Simulation summary

monoclinic BaPbSn2F8 in C2/m by LDA (remark: doubtful) → CBM effective mass 0.98 m0
orthorhombic GaSBr in Pmmn, freestanding sheet, thickness of 2 layers by PBE0@PBE → computed bandgap energy 3.0 eV